Computed values

ordered Cd0.25Zn0.75O (P-43m, no. 215) by SevenNet-l3i5 (machine-learned potential) -> ΔH_f -1.3 eV per atom
AlInScN3 (P3m1, no. 156) by DFT-PBEsol -> B_0 213 GPa